Simulation summary

| Crystal | Space group | Theory | net spin moment [μ_B/atom] |
|---|---|---|---|
| Ag8GeS6 | Pna21 | DFT (r2SCAN) | 0.00 |
| HfZr2O | C2/c | DFT (r2SCAN) | 0.00 |
| Ba₂TiSnO₆ | Fm3̄m | DFT (r2SCAN) | 0.00 |
| Rb₂Pt(CN)₄ | Imma | hybrid DFT (HSE06) | 0.00 |
| MoAlGe | P3₂12 | DFT (r2SCAN) | 0.00 |
| ordered CdSn₀.₅Si₀.₅As₂ | I4̄ | r2SCAN+rVV10 | 0.00 |
| Pd₄Au₃Al | I4/mmm | DFT (r2SCAN) | 0.00 |
| Y₂CTe | P6₃/mmc | r2SCAN+rVV10 | 0.00 |